- monoclinic AgC2O6Y [C2/c, #15]: r2SCAN 2p orbital population per O atom (occupied states) 4.7, occupied O 2p band center relative to the valence band maximum -3.84 eV